Measurements on Ti (hcp, P63/mmc) at ambient pressure find a Young's modulus of 117 GPa and a Poisson's ratio of 0.34. Measurements on Ti (β (bcc), Im-3m) at ambient pressure find a shear modulus of 15.3 GPa (1273 K, average computed from measured single-crystal constants). When Ti in Im-3m (at 2 GPa) is calculated with EAM (force field), the VRH shear modulus G is 31.84 GPa, the Hill-averaged Young's modulus is 87.76 GPa, the elastic modulus C11 is 127.2 GPa, the elastic modulus C12 is 116.7 GPa, the elastic modulus C44 is 82.55 GPa and the Poisson's ratio (Voigt–Reuss–Hill average) is 0.378.